Calculations on P on Si's site next to interstitial H in α-quartz SiO2 (P3221) (charge -1, spin 1/2, about C1 symmetry, nucleus: O with 1 Si at 1.59 Å and 1 P at 1.72 Å, 1.72 Å from the atom with the most spin) with HSE (remark: this charge is never the stable one) yield an isotropic hyperfine parameter a for ¹⁷O of -71.2 MHz, a ¹⁷O anisotropic hfi parameter (A∥ − a)/2 of -9.76 MHz, an eQV_zz/h at the ¹⁷O nucleus of -5.75 MHz, a ηQ of 0.37, a ∫(ρ↑ − ρ↓) dV over the atom's Voronoi cell of 0.070 electrons and a s-projected spin magnetization within the atom's PAW sphere of 0.008 electrons.
With DD-PBE0 on HSE06 geometries, we obtain for a V(Ge) center in rutile GeO2 (charge -1, spin 1/2, about Cs symmetry, nucleus: O with 1 O at 1.33 Å, part of the defect and with the most spin) (remark: the state is in doubt) an isotropic hyperfine parameter a for ¹⁷O of -55.9 MHz, a ¹⁷O anisotropic hfi parameter (A∥ − a)/2 of -133 MHz, an eQV_zz/h at the ¹⁷O nucleus of 20.1 MHz and a ∫(ρ↑ − ρ↓) dV over the atom's Voronoi cell of 0.750 electrons.
With r2SCAN on HSE06 geometries, we obtain for the V(O)–Al(Ti) complex in rutile (TiO2) (charge +2, spin 1/2, about C1 symmetry, nucleus: O with 3 Ti at 1.89 to 2.01 Å, 2.8 Å from the atom with the most spin, mean of 2 alike) (remark: in a test radical the isotropic part was over 25% off the all-electron value) an isotropic hyperfine parameter a for ¹⁷O of -5.04 MHz and a ¹⁷O anisotropic hfi parameter (A∥ − a)/2 of -4.04 MHz.
Calculations on the O(i)–Hf(In) complex in ZnGaInO4 (No. 10) (Ga and Zn ordered in rows, charge +2, spin 1/2, on the In site with 6 O at a mean 2.19 Å, about Cs symmetry, nucleus: O with 1 O at 1.32 Å and 2 In at 2.26 to 2.27 Å, part of the defect, 1.32 Å from the atom with the most spin) with HSE yield an isotropic hyperfine parameter a for ¹⁷O of -31.9 MHz, a ¹⁷O anisotropic hfi parameter (A∥ − a)/2 of -70.2 MHz, an eQV_zz/h at the ¹⁷O nucleus of 15.4 MHz, a ηQ of 0.85, a ∫(ρ↑ − ρ↓) dV over the atom's Voronoi cell of 0.385 electrons and a s-projected spin magnetization within the atom's PAW sphere of 0.006 electrons.
Calculations on a vacancy of In next to interstitial H in bixbyite In2O3 (Ia-3) (charge -1, spin 1/2, on the In site with 6 O at a mean 2.19 Å, about C1 symmetry, nucleus: O with 3 In at 2.18 to 2.29 Å, with the most spin) with HSE (remark: this charge is never the stable one) yield an isotropic hyperfine parameter a for ¹⁷O of -50.9 MHz, a ¹⁷O anisotropic hfi parameter (A∥ − a)/2 of -131 MHz, an eQV_zz/h at the ¹⁷O nucleus of -13.5 MHz, a ηQ of 0.07, a ∫(ρ↑ − ρ↓) dV over the atom's Voronoi cell of 0.901 electrons and a s-projected spin magnetization within the atom's PAW sphere of 0.013 electrons.
With DD-PBE0 on HSE06 geometries, we obtain for the V(O)–Si(Al) complex in alpha-Al2O3 (charge -2, spin 1/2, about C1 symmetry, nucleus: O with 4 Al at 1.84 to 2.16 Å, 3.29 Å from the atom with the most spin) an isotropic hyperfine parameter a for ¹⁷O of -28.9 MHz, a ¹⁷O anisotropic hfi parameter (A∥ − a)/2 of -2.77 MHz, an eQV_zz/h at the ¹⁷O nucleus of 2.29 MHz and a ∫(ρ↑ − ρ↓) dV over the atom's Voronoi cell of 0.027 electrons.
With DD-PBE0 on HSE06 geometries, we obtain for the V(O)–N(O) complex in HfSiO4 (No. 141) (charge 0, spin 1/2, about Cs symmetry, nucleus: O with 1 Si at 1.63 Å and 2 Hf at 2.14 to 2.22 Å, 3.5 Å from the atom with the most spin, mean of 2 alike) (remark: this charge is never the stable one) an isotropic hyperfine parameter a for ¹⁷O of -7.49 MHz, a ¹⁷O anisotropic hfi parameter (A∥ − a)/2 of -2.71 MHz, an eQV_zz/h at the ¹⁷O nucleus of -2.59 MHz and a ∫(ρ↑ − ρ↓) dV over the atom's Voronoi cell of 0.032 electrons.
Calculations on a Sn(Hf) center in monoclinic HfO2 (No. 14) (charge -1, spin 1/2, about C1 symmetry, nucleus: O with 3 Hf at 2.12 to 2.19 Å and 1 Sn at 2.31 Å, 2.31 Å from the atom with the most spin) with HSE (remark: this charge is never the stable one) yield an isotropic hyperfine parameter a for ¹⁷O of -105 MHz, a ¹⁷O anisotropic hfi parameter (A∥ − a)/2 of -12.0 MHz, an eQV_zz/h at the ¹⁷O nucleus of -0.81 MHz, a ηQ of 0.37, a ∫(ρ↑ − ρ↓) dV over the atom's Voronoi cell of 0.093 electrons and a s-projected spin magnetization within the atom's PAW sphere of 0.012 electrons.
With PBEsol on HSE06 geometries, we obtain for Mg on Sn's site in rutile SnO2 (P42/mnm) (charge -1, spin 1/2, about Cs symmetry, nucleus: O with 2 Sn at 2.14 to 2.17 Å and 1 Mg at 2.20 Å, with the most spin) an isotropic hyperfine parameter a for ¹⁷O of -17.7 MHz, a ¹⁷O anisotropic hfi parameter (A∥ − a)/2 of -69.5 MHz, an eQV_zz/h at the ¹⁷O nucleus of -4.38 MHz and a ∫(ρ↑ − ρ↓) dV over the atom's Voronoi cell of 0.488 electrons.
Calculations on Ti on Hf's site in HfZrO4 (Pc) (polar orthorhombic phase, Hf and Zr in alternate (001) planes, charge +2, spin 1, about C1 symmetry, nucleus: O with 1 Ti at 2.08 Å, 1 Hf at 2.14 Å, 1 O at 2.24 Å and 1 Zr at 2.34 Å, 2.59 Å from the atom with the most spin) with r2SCAN on HSE06 geometries (remark: a lower, rearranged state exists; in a test radical the isotropic part was over 25% off the all-electron value) yield an isotropic hyperfine parameter a for ¹⁷O of -44.9 MHz and a ¹⁷O anisotropic hfi parameter (A∥ − a)/2 of -35.8 MHz.
Calculations on F on O's site in hexagonal La2O3 (P-3m1) (charge 0, spin 1/2, on the O site with 6 La at a mean 2.73 Å, about C3v symmetry, nucleus: O with 4 La at 2.33 to 2.46 Å, 2.46 Å from the atom with the most spin, mean of 3 alike) with PBEsol on HSE06 geometries (remark: this charge is never the stable one; the defect's images may have set the spin's place) yield an isotropic hyperfine parameter a for ¹⁷O of -0.23 MHz, a ¹⁷O anisotropic hfi parameter (A∥ − a)/2 of -2.64 MHz and a ∫(ρ↑ − ρ↓) dV over the atom's Voronoi cell of 0.053 electrons.
With HSE, we obtain for a vacancy of O next to a vacancy of Si in Si2N2O (Cmc21) (charge -3, spin 1/2, about C1 symmetry, nucleus: O with 2 Si at 1.63 Å, 3.83 Å from the atom with the most spin) an isotropic hyperfine parameter a for ¹⁷O of -4.98 MHz, a ¹⁷O anisotropic hfi parameter (A∥ − a)/2 of -0.42 MHz, an eQV_zz/h at the ¹⁷O nucleus of -5.44 MHz, a ηQ of 0.06, a ∫(ρ↑ − ρ↓) dV over the atom's Voronoi cell of 0.003 electrons and a s-projected spin magnetization within the atom's PAW sphere of 0.001 electrons.
Calculations on a Ti(Zr) center in monoclinic ZrO2 (No. 14) (charge +2, spin 1, about C1 symmetry, nucleus: O with 1 Ti at 2.17 Å, 2 Zr at 2.19 to 2.20 Å and 3 O at 2.38 to 2.48 Å, 2.47 Å from the atom with the most spin) with PBEsol on HSE06 geometries (remark: a lower, rearranged state exists) yield an isotropic hyperfine parameter a for ¹⁷O of -13.2 MHz, a ¹⁷O anisotropic hfi parameter (A∥ − a)/2 of -39.3 MHz, an eQV_zz/h at the ¹⁷O nucleus of -8.23 MHz and a ∫(ρ↑ − ρ↓) dV over the atom's Voronoi cell of 0.537 electrons.
Calculations on an O(i) center in MgO (charge -1, spin 1/2, about D3d symmetry, nucleus: O with 6 Mg at 2.00 to 2.25 Å, 2.47 Å from the atom with the most spin, mean of 6 alike) with PBEsol on HSE06 geometries (remark: this charge is never the stable one) yield an isotropic hyperfine parameter a for ¹⁷O of -8.73 MHz, a ¹⁷O anisotropic hfi parameter (A∥ − a)/2 of -2.82 MHz, an eQV_zz/h at the ¹⁷O nucleus of 1.66 MHz and a ∫(ρ↑ − ρ↓) dV over the atom's Voronoi cell of 0.016 electrons.
With PBEsol on HSE06 geometries, we obtain for C on O's site next to N on O's site in beta-Ga2O3 (C2/m) (charge 0, spin 1/2, on the O site with 3 Ga at a mean 1.87 Å and the O site with 3 Ga at a mean 1.87 Å, about Cs symmetry, nucleus: O with 3 Ga at 1.84 to 1.96 Å, 3.11 Å from the atom with the most spin, mean of 2 alike) (remark: this charge is never the stable one) an isotropic hyperfine parameter a for ¹⁷O of -14.8 MHz, a ¹⁷O anisotropic hfi parameter (A∥ − a)/2 of -5.50 MHz, an eQV_zz/h at the ¹⁷O nucleus of 6.82 MHz and a ∫(ρ↑ − ρ↓) dV over the atom's Voronoi cell of 0.034 electrons.
Calculations on the F(O)–Cu(Zn) complex in ZnO (charge +1, spin 1/2, about Cs symmetry, nucleus: O with 4 Zn at 1.97 to 1.98 Å, 5.05 Å from the atom with the most spin) with DD-PBE0 on HSE06 geometries yield an isotropic hyperfine parameter a for ¹⁷O of -1.38 MHz, a ¹⁷O anisotropic hfi parameter (A∥ − a)/2 of -0.69 MHz, an eQV_zz/h at the ¹⁷O nucleus of -0.41 MHz and a ∫(ρ↑ − ρ↓) dV over the atom's Voronoi cell of 0.003 electrons.